When the third transition state in the aqueous cleavage of the Ge-Ge bond of GeHF2-GeH3 (a cluster model of germanium) by HF2⁻ (3 further explicit waters, etchant at 1 mol/L, associative path; at this point: Ge-Ge breaks) is calculated with B3LYP-D4/C-PCM, the Ge-Ge distance (bond to the leaving group) is 3.271 Å and the magnitude of the imaginary frequency is 112 cm-1.

When thermal ALD growth of Ir on the Ir(111) substrate with an Ir(MeCp)(chd) half-cycle followed by the H$_{2}$O$_{2}$ half-cycle (doses: 10 Pa for 2 s then 100 Pa for 10 s, with 5 s purges, chd: 1,3-cyclohexadiene) is calculated with a mean-field microkinetic model on r2SCAN+rVV10//rev-vdW-DF2 (worse than guessing on published processes) (remark: this model missed its lab check; the model has no sink for the precursor's carbon, so any that stays limits growth; no sign that the precursor is stable), the highest temperature of the ALD window (scanned from 50 to 400 °C) is 400 °C.

We ran harmonic transition-state theory on RPBE//rev-vdW-DF2 on the surface reaction PtCl₂(CO)₂(ads) + SiI₃(ads) → PtCl(CO)₂(ads) + SiClI₃(ads) on Si-terminated PtSi(011) (lattice parameters b < a < c) (remark: a pose with a barely broken bond is lower; the path may rise further; only an estimate, as no saddle converged) and found that its log10 of the forward rate constant in s⁻¹ (200 °C, per site at unit coverages) is 13.0, its log10 of the forward rate constant in s⁻¹ (300 °C, per site at unit coverages) is 13.1 and its log10 of the forward rate constant in s⁻¹ (400 °C, per site at unit coverages) is 13.1.

When F replacing O next to C replacing O in monoclinic Hf1 O4 Zr1 [Pc, #7] (polar orthorhombic phase, Hf and Zr in alternate (001) planes, charge +1, on the O site with 2 Zr at 2.04 to 2.16 Å and 1 Hf at 2.13 Å and the O site with 2 Hf at 2.04 to 2.13 Å and 1 Zr at 2.17 Å) is calculated with DFT-r2SCAN (remark: such values missed their lab check), the initial-state O 1s binding-energy shift from the perfect crystal (one atom 3.8 Å from the defect's centre, the lower in value of 2 sorts there) is 0.13 eV, the initial-state O 1s binding-energy shift from the perfect crystal (one atom 3.8 Å from the defect's centre, the higher in value of 2 sorts there) is 0.34 eV, the initial-state O 1s binding-energy shift from the perfect crystal (one atom 4.0 Å from the defect's centre) is 0.07 eV, the initial-state O 1s binding-energy shift from the perfect crystal (one atom 5.0 Å from the defect's centre) is 0.34 eV and the initial-state O 1s binding-energy shift from the perfect crystal (one atom 5.6 Å from the defect's centre) is 0.34 eV.

We ran ωB97M-V without VV10//ωB97X-D3(BJ) on gaseous SeCl2 (name: selenium dichloride) (remark: not checked against measurements) and found that its mean static electronic polarizability is 8.62 Å³.

We ran r2SCAN+rVV10 on the reaction Hf(NMe2)4 → C8H23HfN4* + H* (by C-H scission; Hf(NMe2)4 = tetrakis(dimethylamido)hafnium) at a full inhibitor layer of trichloro(propyl)silane (bound by Si(nPr)Cl3 → SiC3H7* + 3 Cl*; 1.3 per nm²) on pristine W(110) (1.48 nm² cell) (remark: the inhibitors move aside, over an unknown barrier) and found that its reacting C-H distance at the transition state is 1.62 Å, its reacting H-W distance at the transition state is 1.81 Å and its reacting C-W distance at the transition state is 2.58 Å.

When B13C2 [R-3m] (r2SCAN structure) is calculated with PBEsol + Boltzmann transport with a constant mean free path (remark: not checked against measurements), the transverse orbital magnetoresistance Δρ/ρ (averaged over three axes, with field times mean free path at 100 T nm) is 0.76 %, the transverse orbital magnetoresistance Δρ/ρ (averaged over three axes, with field times mean free path at 1000 T nm) is 28 %, the longitudinal orbital magnetoresistance Δρ/ρ (averaged over three axes, with field times mean free path at 100 T nm) is 0.46 % and the longitudinal orbital magnetoresistance Δρ/ρ (averaged over three axes, with field times mean free path at 1000 T nm) is 17 %.

When a Ga atom (bonded to 4 O; 3.05 Å from the defect) at an O vacancy (charge 0; the missing O was bonded to 1 In and 3 Ga; nearest metals In at 1.5 Å, Ga at 1.6 Å, Ga at 2.7 Å, Ga at 2.7 Å and Ga at 3.1 Å) in amorphous In-Ga mixed oxide with a molar In-to-Ga ratio of 1:1 is calculated with LAK on r2SCAN geometries (remark: such values missed their lab check; a learned potential made the glass; includes a lasting rearrangement of the glass; the sign means little, as η is near 1), the quadrupole coupling C_Q of ⁷¹Ga is 14.2 MHz.

When an unsupported 0.64-nm-thick nanosheet with (0001) faces, made of hexagonal Ru [P6$_{3}$/mmc, #194] (3 atomic layers, with 7.9 Cl atoms/nm² adsorbed in an ordered layer on the top face) is calculated with DFT-r2SCAN, the density of states at the Fermi level (per atom of the conductor) is 0.767 states/(eV atom).

When dissociative ionization of gaseous SiH$_{2}$BrI into SiHBrI + H⁺ + 2 e⁻ by electron impact is calculated with B2GP-PLYP-D3(BJ)//ωB97X-D3(BJ) (remark: not checked against measurements), the thermochemical threshold energy at 0 K is 17.21 eV.

We ran DFT-r2SCAN on interstitial H (charge -1; with two electrons trapped on metals) in amorphous Ga-Zn oxide (Ga:Zn = 1:2) (remark: not checked against measurements; a learned potential made the glass; without the cell's charged background, about 0.2 eV higher per unit of positive charge; with the core hole its sign may differ; some sites may ionize in a larger cell; some sites include a lasting rearrangement of the glass; most sites are probably less stable than at charge +1) and found that its initial-state O 1s binding-energy shift (averaged over the O other than a hydroxyl's within 4 Å of the defect, relative to the same atoms without it, mean over 8 sites) is -0.15 eV, its initial-state O 1s binding-energy shift (averaged over the O other than a hydroxyl's within 4 Å of the defect, relative to the same atoms without it, lowest of 8 sites) is -0.30 eV and its initial-state O 1s binding-energy shift (averaged over the O other than a hydroxyl's within 4 Å of the defect, relative to the same atoms without it, highest of 8 sites) is -0.05 eV.

We ran PBEsol ΔSCF on HSE06 geometries on an O atom (bonded to 1 H at 1.04 Å, 1 C at 1.53 Å and 1 Si at 1.79 Å; bonded to the added H; 0.3 Å into the amorphous SiO2 from the interface) at interstitial H (charge +1; 0.5 Å into the amorphous SiO2 from the interface) in a stack of SiO2 on 4H-SiC(1-100) (remark: atoms' shifts narrowly missed their lab check; one small model of the interface) and found that its core-level O 1s binding-energy shift (relative to the mean line inside the amorphous SiO2 without the defect) is 2.18 eV, its initial-state part of the O 1s shift (relative to the mean line inside the amorphous SiO2 without the defect) is 3.15 eV and its final-state (screening) part of the O 1s shift (relative to the mean line inside the amorphous SiO2 without the defect) is -0.97 eV.

When the gas-phase dissociation nPrOH → CH3CH2CHOH + H (parent molecule: 1-propanol) is calculated with r2SCAN-D4//ωB97X-D3(BJ) (remark: not checked against measurements), the bond dissociation energy at 0 K is 3.78 eV.

We ran RPBE-D3//r2SCAN+rVV10 on SiH$_{4}$ adsorbed on fluorinated rutile SnO$_{2}$(110) with 4.7 terminal and 4.7 bridging F per nm² (coverage 0.78 per nm², intact) (remark: not checked against measurements; depends on the slab's thickness; at best metastable, as a reacted form is lower in r2SCAN+rVV10) and found that its adsorption energy (negative if bound) is -0.18 eV.

We ran harmonic transition-state theory on r2SCAN+rVV10//rev-vdW-DF2 on Al(C$_{2}$H$_{5}$)(CH$_{3}$)* dissociation to Al(C$_{2}$H$_{5}$)* + CH$_{3}$* on Al$_{3}$Ti(110)-Al (remark: the same calculation in rev-vdW-DF2 missed its lab check on barriers; no saddle, as the path falls straight to the products) and found that its log10 of the forward rate constant in s⁻¹ (200 °C) is 11.9, its log10 of the forward rate constant in s⁻¹ (300 °C) is 12.0, its log10 of the forward rate constant in s⁻¹ (400 °C) is 12.0 and its log10 of the backward rate constant in s⁻¹ (300 °C, per site at unit coverages) is 12.0.

We ran optB88-vdW//rev-vdW-DF2 on the reaction MoO$_{2}$Cl$_{2}$* + Si* → MoO$_{2}$Cl* + SiCl* on Si-terminated tetragonal MoSi$_{2}$(112) (remark: this method puts whole depositions too far uphill; the surface itself rearranges) and found that its reaction energy (each species adsorbed separately) is -0.38 eV.

When an O atom (neighbours Zn at 1.98 Å (which has 4 O), In at 2.08 Å (5 O), In at 2.16 Å (5 O), In at 2.31 Å (6 O); 2.43 Å from the defect) at interstitial H (charge 0; as H on metal; nearest metals Zn at 1.7 Å, In at 2.1 Å, In at 3.0 Å, In at 3.1 Å and In at 3.2 Å) in amorphous In-Zn mixed oxide with a molar In-to-Zn ratio of 5:1 is calculated with HSE06 on r2SCAN geometries (remark: a learned potential made the glass; the structure isn't a minimum in HSE06; this form is never the stable one in HSE06), the isotropic ¹⁷O hyperfine coupling is -27.6 MHz, the principal ¹⁷O hyperfine value (smallest in size) is -13.5 MHz, the principal ¹⁷O hyperfine value (middle in size) is -13.6 MHz and the principal ¹⁷O hyperfine value (largest in size) is -55.6 MHz.

When oxygen vacancy in amorphous indium–gallium–zinc oxide (In:Ga:Zn atomic ratio 3:1:1) (mean over 3 sites with 2 In + 1 Ga around the O site) is calculated with DFT-HSE06 (remark: a learned potential made the glass; probably too shallow; leaves out levels buried in the valence band; some of its traps are shallow in r2SCAN, and may ionise in a larger cell), the filled Kohn-Sham defect level relative to the conduction band minimum (charge 0) is -1.27 eV.

When the reaction Mo(acac)* + H* → Mo* + Hacac* on Mo(110) (Hacac: acetylacetone (enol), acac: acetylacetonate) is calculated with r2SCAN+rVV10//rev-vdW-DF2 (remark: the same calculation in rev-vdW-DF2 missed its lab check; the barrier may be far too high, as the path may not begin at the reactant's lowest pose; only an estimate, as no saddle converged), the activation barrier from the separately adsorbed reactants is 1.50 eV.

When [Ni(H$_{2}$O)$_{6}$]²⁺(aq) + C$_{7}$H$_{6}$N$_{2}$(aq) ⇌ [Ni(C$_{7}$H$_{6}$N$_{2}$)(H$_{2}$O)$_{5}$]²⁺(aq) + H$_{2}$O (ligand, in any protonation state: benzimidazole) is calculated with LC-ωPBE-D3(BJ)/SMD//B3LYP-D4 with no outer waters (remark: the same calculation in ωB97M-V/SMD missed its lab check; the method's mean absolute error on like measurements is 8.8 log units), the log10 of the binding constant at 25 °C is 5.3.

When an In atom (neighbours O at 2.04, 2.13, 2.22, 2.25 and 2.34 Å; nearest metal Zn at 3.11 Å; 4.52 Å from the defect) at an O vacancy (charge +1; the missing O was bonded to 2 In and 2 Zn; nearest metals Zn at 1.8 Å, Zn at 1.9 Å, In at 2.0 Å, In at 2.4 Å and Ga at 3.7 Å) in amorphous InGaZnO_x (In/Ga/Zn molar ratio 2/1/1) is calculated with DFT-r2SCAN (remark: a learned potential made the glass; it may ionize in a larger cell; this form is never the stable one in HSE06), the net s spin on the atom (in its PAW sphere) is 0.011 electrons, the net p spin on the atom (in its PAW sphere) is 0.005 electrons and the net d spin on the atom (in its PAW sphere) is 0.001 electrons.

When lone tantalum adatom on suspended monolayer 1H-WSe$_{2}$ with one W and three of its coordinating Se atoms missing, cut from the upper surface is calculated with rev-vdW-DF2 on r2SCAN+rVV10 geometries (remark: the same calculation in r2SCAN+rVV10 missed its lab check), the binding energy (at its deepest site, against the free atom, positive if bound) is 9.48 eV, the energy relative to the free atom (at the transition state for passing through) is -8.83 eV, the energy relative to an adatom on the pristine sheet (at its deepest site) is -7.66 eV and the energy relative to an adatom on the pristine sheet (at the transition state for passing through) is -7.01 eV.

We ran ωB97M-V without VV10//ωB97X-D3(BJ) on gaseous TaO(OH)3 (name: trihydroxooxotantalum) and found that its dipole moment is 0.17 D.

When the gas-phase dissociation MgCl(NMe2)⁺ → MgCl⁺ + NMe2 is calculated with ωB97M-V//ωB97X-D3(BJ) (remark: not checked against measurements), the dissociation energy at 0 K is 2.93 eV.